Computed values

beta-Si3N4 (P63/m), O on N's site; r²SCAN (remark: the host may rearrange around O_N(-3); some electrons of O_N(-3) may be the host's own); metastable transition level ε(−2/−3) measured from the VBM 3.74 eV